{"compound": "P substituting for Ti at the (131) twin boundary in C54 TiSi2", "system": "substituting for Ti 0.8 Å from the boundary plane, one solute atom per 0.73 nm², with a the shortest axis and c the longest", "method": "r²SCAN", "remark": "not checked against measurements", "solute binding energy relative to a substitutional site in bulk TiSi2, negative if bound [eV]": -1.15}